Computed values

monoclinic BaSr2Zn3O6 [C2] | SevenNet-l3i5 (machine-learned potential) | mean atomic volume: 16.4 Å³/atom
tetragonal YRu2P2 [I4/mmm] | r²SCAN-L | N(E) within ~0.2 eV of EF: 0.383 states/eV per atom
monoclinic Rb2YScS4 [P2/m] | DFT (r2SCAN) (remark: without LO-TO splitting) | highest optical phonon frequency at Γ: 298 cm⁻¹
orthorhombic PtSiS [Pca21], under an applied pressure of 15 GPa | hybrid DFT (HSE06) | theoretical Eg: 2.17 eV